[r²SCAN on HSE06 geometries] AlN, substitutional technetium on the aluminum site (TcAl), charge +2, spin 1, about C3v symmetry, nucleus: N with 1 Tc at 1.89 Å and 3 Al at 1.95 to 1.97 Å, 1.89 Å from the atom with the most spin, mean of 3 alike (remark: in a test radical the isotropic part was over 25% off the all-electron value): isotropic ¹⁴N hyperfine coupling a = 1.21 MHz, axial ¹⁴N hyperfine coupling b (A∥ = a + 2b) = -1.65 MHz